DFT results

Al₈N₄AsP₃ (Cm)
functional: DFT-PBEsol
energy of mixing from Al2NP and Al2NAs in the Pmn21 structure: 3.176 meV/atom